First-principles data

ordered Hf0.5Zr0.5O2 in P21, No. 4, Re incorporated on the Zr sublattice, atomically ordered alloy, each species in equilibrium with its pure elemental phase; rev-vdW-DF2 with HSE06 band edges (remark: not checked against measurements); defect formation energy at mid-gap 7.45 eV; most stable charge state with the Fermi level at midgap 1 e
the reaction Cu(hfac)(cod)(g) + 3 Al(CH3)3(g) → CuAl2(s) + Al(hfac)(CH3)2(g) + cod(g) + 7/8 CH3CCH(g) + 35/8 CH4(g), cod: 1,5-cyclooctadiene, hfac: hexafluoroacetylacetonate; optB88-vdW//rev-vdW-DF2 (remark: this method missed its lab check, putting depositions too far uphill); reaction energy (electronic) -2.57 eV; Gibbs reaction energy at 200 °C, all gases at 1 bar each -3.91 eV; Gibbs reaction energy at 300 °C, all gases at 1 bar each -4.19 eV; Gibbs reaction energy at 400 °C, all gases at 1 bar each -4.46 eV